formula; space group; theory; average DOS within approximately ±0.2 eV of the Fermi level [states/eV per atom]
PdCu2Sn4 intermetallic; C2/m; vdW-DF-cx; 0.349
Hf2Nb2WC5 (hafnium niobium tungsten carbide); R3m; HSE12s; 0.208